According to r2SCAN, the Mg_Si-V_Si associate in 4H-SiC in P6₃mc (Si(k) and Si(k) sites, total magnetization 1 μ_B (q = -1) and 2 μ_B (q = -2), metastable structure at q = -2) (remark: the same atoms are lower as another defect; may be a broken-symmetry spin state; the spin is unsure; the pair isn't bound at some charges; such energies were too low in their lab check) has a vertical PL energy, conduction band electron captured by the defect at q = -1 of 0.94 eV, an E_opt (vertical), electron photoionization to the conduction band from charge -2 of 1.85 eV, a vertical transition energy for radiative hole capture, initial charge state -2 of 0.76 eV and an E_opt (vertical), hole photoionization to the valence band from charge -1 of 1.66 eV.

According to DD-r2SCAN, Hf on Ga's site next to a vacancy of Ga in β-Ga2O3 in C2/m (on the Ga site with 4 O neighbours at a mean 1.84 Å and the Ga site with 4 O neighbours at a mean 1.84 Å, net spin 2 μB at charge +2 and 1 μB at charge +1) (remark: one charge is never the lowest (negative U); the pair isn't bound at some charges; the host also self-traps holes; such values missed their lab check) has a vertical transition energy for radiative hole capture, initial charge state +1 of 0.36 eV and an E_opt (vertical), hole photoionization to the valence band from charge +2 of 4.67 eV.

According to HSE06, a vanadium substitutional on Ti in anatase TiO₂ (N↑ − N↓ equivalent to 1 μB at q = 0 and 2 μB at q = -1) (remark: the host also self-traps holes; such energies were too low in their lab check) has a vertical transition energy for radiative hole capture, initial charge state -1 of 2.00 eV.

At the HSE06 level, the point defect Mo_Al in α-Al₂O₃ in R-3c (N↑ − N↓ equivalent to 3 μB at q = 0 and 2 μB at q = -1) (remark: such energies were too low in their lab check) shows a vertical PL energy, conduction band electron captured by the defect at q = 0 of 0.36 eV, an E_opt (vertical), electron photoionization to the conduction band from charge -1 of 2.68 eV, a vertical transition energy for radiative hole capture, initial charge state -1 of 5.43 eV and an E_opt (vertical), hole photoionization to the valence band from charge 0 of 7.75 eV.

According to HISS, the Sc_Hf-Hᵢ associate in ordered Hf₀.₅Zr₀.₅O₂ in Pc (net magnetization 1 μB (q = +1), 0 μB (q = 0), metastable geometry for q = +1) (remark: such values missed their lab check) has a vertical PL energy, conduction band electron captured by the defect at q = +1 of 4.03 eV.

According to DD-r2SCAN, the O_N-V_N associate in β-Si₃N₄ (on N bonded to 3 Si at 1.73 Å on average and N bonded to 3 Si at 1.74 Å on average, magnetization 0 μB per cell at charge +2 and 1 μB per cell at charge +1, not the lowest-energy form at charge +1) (remark: one charge is never the lowest (negative U); the pair isn't bound at some charges; such values missed their lab check) has a vertical PL energy, conduction band electron captured by the defect at q = +2 of 2.37 eV, an E_opt (vertical), electron photoionization to the conduction band from charge +1 of 4.31 eV, a vertical transition energy for radiative hole capture, initial charge state +1 of 2.65 eV and an E_opt (vertical), hole photoionization to the valence band from charge +2 of 4.58 eV.

At the DD-r2SCAN level, the Ga_Si-Ga_Si associate in Si (N↑ − N↓ equivalent to 0 μB at q = 0 and 1 μB at q = -1) (remark: such values missed their lab check) shows a vertical PL energy, conduction band electron captured by the defect at q = 0 of 0.38 eV, an E_opt (vertical), electron photoionization to the conduction band from charge -1 of 0.89 eV, a vertical transition energy for radiative hole capture, initial charge state -1 of 0.26 eV and an E_opt (vertical), hole photoionization to the valence band from charge 0 of 0.77 eV.

According to HISS, interstitial F in α-quartz SiO2 in P3221 (net spin 1 μB at charge 0 and 0 μB at charge -1) (remark: such values missed their lab check) has a vertical PL energy, conduction band electron captured by the defect at q = 0 of 3.66 eV, an E_opt (vertical), electron photoionization to the conduction band from charge -1 of 8.00 eV, a vertical transition energy for radiative hole capture, initial charge state -1 of 0.97 eV and an E_opt (vertical), hole photoionization to the valence band from charge 0 of 5.31 eV.

At the HSE06 level, the Si_Hf-W_Hf associate in m-HfO₂ (N↑ − N↓ equivalent to 0 μB at q = +2 and 1 μB at q = +1) (remark: the host also self-traps holes; such energies were too low in their lab check) shows a vertical transition energy for radiative hole capture, initial charge state +1 of 2.27 eV and an E_opt (vertical), hole photoionization to the valence band from charge +2 of 4.10 eV.

At the HISS level, the Sn_In-V_In associate in bixbyite In₂O₃ (on In bonded to 6 O at 2.18 Å on average and In bonded to 6 O at 2.19 Å on average, magnetization 1 μB per cell at charge -1 and 0 μB per cell at charge -2, not the lowest-energy form at charge -2) (remark: one charge is never the lowest (negative U); the host also self-traps holes; such values missed their lab check) shows a vertical transition energy for radiative hole capture, initial charge state -2 of 0.93 eV and an E_opt (vertical), hole photoionization to the valence band from charge -1 of 3.43 eV.

According to r2SCAN, the Cd_Ga-V_Ga associate in GaN (N↑ − N↓ equivalent to 2 μB at q = +2 and 1 μB at q = +1) (remark: the same atoms are lower as another defect; one charge would lose its carrier to a band; such energies were too low in their lab check) has a vertical PL energy, conduction band electron captured by the defect at q = +2 of 1.95 eV and an E_opt (vertical), hole photoionization to the valence band from charge +2 of 0.42 eV.

At the DD-r2SCAN level, the Si_Ga-V_In associate in InGaZnO₄ in P2/m (ordered cations, on the In site with 6 O neighbours (mean 2.19 Å), spin 1 μB at q = +1 and 2 μB at q = 0, metastable configuration at q = +1 and 0) (remark: the same atoms are lower as another defect; may be a broken-symmetry spin state; one charge is never the lowest (negative U); such values missed their lab check) shows a vertical PL energy, conduction band electron captured by the defect at q = +1 of 2.55 eV and an E_opt (vertical), hole photoionization to the valence band from charge +1 of 1.54 eV.